{"compound": "hexagonal chromium heminitride", "method": "PBEsol+DMFT", "maximum dynamically screened moment of a d shell in the paramagnetic state [μB]": 0.444, "largest instantaneous d-shell moment m_inst [μB]": 2.060, "mass enhancement m*/m": 1.529}
{"compound": "FeCoNi6", "space_group": "Cmcm", "system": "biaxial ε_∥ = +0.5%, (010) plane", "method": "PBEsol+DMFT", "maximum dynamically screened moment of a d shell in the paramagnetic state [μB]": 2.552, "largest instantaneous d-shell moment m_inst [μB]": 2.768}
{"compound": "FeAlGe", "space_group": "P42/mmc", "method": "PBEsol+DMFT", "maximum dynamically screened moment of a d shell in the paramagnetic state [μB]": 0.262, "largest instantaneous d-shell moment m_inst [μB]": 1.670, "mass enhancement m*/m": 1.314}
{"compound": "TaRuPd4", "space_group": "F-43m", "system": "constrained to the TaRuNi4 lattice", "method": "PBEsol+DMFT", "maximum dynamically screened moment of a d shell in the paramagnetic state [μB]": 0.372, "largest instantaneous d-shell moment m_inst [μB]": 1.498, "mass enhancement m*/m": 1.309}
{"compound": "La6FeCoC8", "space_group": "P-1", "method": "PBEsol+DMFT", "maximum dynamically screened moment of a d shell in the paramagnetic state [μB]": 0.704, "largest instantaneous d-shell moment m_inst [μB]": 1.796, "mass enhancement m*/m": 1.489}
{"compound": "Fe2Pt2PdNi2", "space_group": "C2/m", "system": "+1% uniaxial strain along [001]", "method": "PBEsol+DMFT", "maximum dynamically screened moment of a d shell in the paramagnetic state [μB]": 2.572, "largest instantaneous d-shell moment m_inst [μB]": 2.805}
{"compound": "Ti2FeIr2CuGa2", "space_group": "P-4m2", "system": "biaxial ε_∥ = -1.5%, (001) plane", "method": "PBEsol+DMFT", "maximum dynamically screened moment of a d shell in the paramagnetic state [μB]": 0.814, "largest instantaneous d-shell moment m_inst [μB]": 1.860, "mass enhancement m*/m": 1.621}
{"compound": "Hf2CrNi", "space_group": "P4/mmm", "method": "PBEsol+DMFT", "maximum dynamically screened moment of a d shell in the paramagnetic state [μB]": 1.227, "largest instantaneous d-shell moment m_inst [μB]": 2.299, "mass enhancement m*/m": 1.838}
{"compound": "VGa4", "space_group": "Im-3m", "system": "constrained to the MnGa4 lattice", "method": "PBEsol+DMFT", "maximum dynamically screened moment of a d shell in the paramagnetic state [μB]": 0.431, "largest instantaneous d-shell moment m_inst [μB]": 1.807, "mass enhancement m*/m": 1.302}
{"compound": "NbNiSi", "space_group": "Imma", "method": "PBEsol+DMFT", "maximum dynamically screened moment of a d shell in the paramagnetic state [μB]": 0.085, "largest instantaneous d-shell moment m_inst [μB]": 1.722, "mass enhancement m*/m": 1.229}
{"compound": "TiSb3P", "space_group": "Pm", "method": "PBEsol+DMFT", "maximum dynamically screened moment of a d shell in the paramagnetic state [μB]": 0.282, "largest instantaneous d-shell moment m_inst [μB]": 1.654, "mass enhancement m*/m": 1.185}
{"compound": "PdAgBr6", "space_group": "C2/m", "system": "biaxial ε_∥ = +1%, (001) plane", "method": "PBEsol+DMFT", "maximum dynamically screened moment of a d shell in the paramagnetic state [μB]": 0.000, "largest instantaneous d-shell moment m_inst [μB]": 0.990, "mass enhancement m*/m": 1.003}
{"compound": "L12 Fe3Ga", "method": "PBEsol+DMFT", "maximum dynamically screened moment of a d shell in the paramagnetic state [μB]": 1.654, "largest instantaneous d-shell moment m_inst [μB]": 2.257}
{"compound": "Mn7Sn", "space_group": "Fm-3m", "method": "PBEsol+DMFT", "maximum dynamically screened moment of a d shell in the paramagnetic state [μB]": 3.742, "largest instantaneous d-shell moment m_inst [μB]": 3.852}
{"compound": "Ba2PtFeZn6", "space_group": "Fm-3m", "system": "at 8 GPa", "method": "PBEsol+DMFT", "maximum dynamically screened moment of a d shell in the paramagnetic state [μB]": 0.179, "largest instantaneous d-shell moment m_inst [μB]": 1.607, "mass enhancement m*/m": 1.101}
{"compound": "Fe3Sn2", "space_group": "R-3m", "system": "under uniaxial strain of +1% in the [0001] direction", "method": "PBEsol+DMFT", "maximum dynamically screened moment of a d shell in the paramagnetic state [μB]": 1.509, "largest instantaneous d-shell moment m_inst [μB]": 2.180, "mass enhancement m*/m": 3.702}